Computed values

r²SCAN gives an O atom (bonded to 2 In and 1 Ga; 2.62 Å from the defect) at interstitial H (charge -1; as H on metal; nearest metals In at 1.8 Å, Zn at 2.0 Å, In at 2.2 Å, In at 2.7 Å and Zn at 2.8 Å) in amorphous InGaZnO4 (remark: such values missed their lab check; a learned potential made the glass; usually not the lowest form at this charge) a quadrupole coupling C_Q of ¹⁷O of 5.52 MHz and a field-gradient asymmetry η of 0.29.
r²SCAN gives an O atom (bonded to 3 In; 3.00 Å from the defect) at an O vacancy (charge 0; the missing O was bonded to 3 In; nearest metals In at 1.8 Å, In at 2.3 Å, In at 2.3 Å, In at 3.1 Å and In at 3.6 Å) in amorphous In-Ga-Zn oxide (In:Ga:Zn = 10:1:1) (remark: such values missed their lab check; a learned potential made the glass; it may ionize in a larger cell) a quadrupole coupling C_Q of ¹⁷O of 4.42 MHz and a field-gradient asymmetry η of 0.55.
HSE06 on r2SCAN geometries predicts that an O atom (bonded to 1 In, 1 Ga and 1 Zn; to 1 In, 2 Ga and 1 Zn without the defect; 3.07 Å from the defect) at an O vacancy (charge +2; the missing O was bonded to 1 In, 1 Ga and 1 Zn; nearest metals Zn at 2.4 Å, In at 2.5 Å, Ga at 2.8 Å, Zn at 3.1 Å and Zn at 3.3 Å) in amorphous In-Ga-Zn-O (In:Ga:Zn = 1:3:2) (remark: such values missed their lab check; a learned potential made the glass) has a quadrupole coupling C_Q of ¹⁷O of -3.82 MHz.
HSE06 on r2SCAN geometries predicts that an O atom (bonded to 2 In and 1 Ga; 3.82 Å from the defect) at an O vacancy holding one H (charge -1; as H on metal; the missing O was bonded to 2 In and 1 Zn; nearest metals In at 1.6 Å, In at 2.1 Å, In at 2.2 Å, Zn at 2.6 Å and Zn at 3.1 Å) in amorphous In-Ga-Zn-O (In:Ga:Zn = 3:1:1) (remark: such values missed their lab check; a learned potential made the glass; it may ionize in a larger cell; metals trap two of the electrons, and in HSE06 such forms are almost never as stable as charge +1) has a quadrupole coupling C_Q of ¹⁷O of 5.72 MHz.
HSE06 on r2SCAN geometries predicts that an O atom (bonded to 3 Ga; 3.35 Å from the defect) at an O vacancy holding two H (charge 0; as two H on metals; the missing O was bonded to 2 In, 1 Ga and 1 Zn; nearest metals In at 1.8 Å, Ga at 2.1 Å, Zn at 2.4 Å, In at 2.4 Å and In at 3.4 Å) in amorphous In-Ga-Zn-O (In:Ga:Zn = 2:3:1) (remark: such values missed their lab check; a learned potential made the glass) has a quadrupole coupling C_Q of ¹⁷O of 5.79 MHz.
HSE06 on r2SCAN geometries gives an O atom (bonded to 2 In, 1 Ga and 1 Zn; 2.63 Å from the defect) at an O vacancy (charge +2; the missing O was bonded to 1 In, 1 Ga and 2 Zn; nearest metals Zn at 1.7 Å, In at 2.3 Å, Ga at 2.5 Å, Zn at 3.1 Å and Zn at 3.3 Å) in amorphous In-Ga-Zn oxide (In:Ga:Zn = 1:1:2) (remark: such values missed their lab check; a learned potential made the glass; includes a lasting rearrangement of the glass) a quadrupole coupling C_Q of ¹⁷O of 4.40 MHz.
LAK on r2SCAN geometries predicts that an O atom (bonded to 2 In, 1 Ga and 1 Zn; 3.22 Å from the defect) at interstitial H (charge -1; as H on metal; nearest metals In at 1.8 Å, Zn at 2.3 Å, In at 2.8 Å, Zn at 3.0 Å and Zn at 3.1 Å) in amorphous In-Ga-Zn-O (In:Ga:Zn = 4:2:3) (remark: such values missed their lab check; a learned potential made the glass; usually not the lowest form at this charge) has a quadrupole coupling C_Q of ¹⁷O of 1.77 MHz.
r²SCAN predicts that an O atom (bonded to 3 Ga; to 2 Ga without the defect; 3.56 Å from the defect) at interstitial H (charge -1; as a hydroxyl; nearest metals Ga at 2.4 Å, Ga at 2.4 Å, Ga at 2.8 Å, Ga at 3.0 Å and Ga at 3.3 Å) in amorphous Ga2O3 (a-Ga2O3) (remark: such values missed their lab check; a learned potential made the glass; metals trap two of the electrons, and in HSE06 such forms are almost never as stable as charge +1; includes a lasting rearrangement of the glass; the sign means little, as η is near 1) has a quadrupole coupling C_Q of ¹⁷O of 4.75 MHz and a field-gradient asymmetry η of 0.99.
r²SCAN predicts that an O atom (bonded to 3 In and 1 Ga; 2.75 Å from the defect) at an O vacancy (charge 0; the missing O was bonded to 3 In and 1 Zn; nearest metals Zn at 1.8 Å, In at 1.9 Å, In at 2.1 Å, In at 2.2 Å and In at 3.6 Å) in amorphous In-Ga-Zn-O (In:Ga:Zn = 2:1:1) (remark: such values missed their lab check; a learned potential made the glass; includes a lasting rearrangement of the glass) has a quadrupole coupling C_Q of ¹⁷O of -2.81 MHz and a field-gradient asymmetry η of 0.68.